formula  case  theory  remark  energy of the transition state with respect to the separated reactants [eV]  reaction barrier from the adsorbed state [eV]  increase in TS energy caused by the inhibitor, relative to the uninhibited surface, each at its best site [eV]
amorphous SiO₂ with 4.1 OH/nm²  reaction Ru(PhEt)(Et-chd) → Ru(PhEt)* + Et-chd (Ru(PhEt)(Et-chd) = (1-ethyl-1,4-cyclohexadiene)(ethylbenzene)ruthenium) at a full inhibitor layer of acetic acid (bound by AcOH + OH* → C2H3O2* + H2O; 3.4 per nm²), slab cell with a surface area of 1.45 nm²  rev-vdW-DF2//r²SCAN+rVV10  not checked against measurements; from a constrained structure, not a true saddle; one patch of a glass that a learned potential made; the constraint may raise the top; the slab has a lower form; the true top may be higher  2.58  3.29  2.17